r²SCAN+rVV10 run on isolated S atom on pristine Pnma-NiSi(010) (b < a, c) (remark: probably depends on the cell's size; the thin slab distorts; the surface is metastable, as it has a lower form) finished: distance to the nearest Si atom (at its lowest site) = 2.21 Å, height above the clean surface's outermost atom (at its lowest site) = 1.39 Å, Bader charge (at its lowest site) = -1.16 e, magnitude of its Hirshfeld spin moment (at its lowest site) = 0.00 μB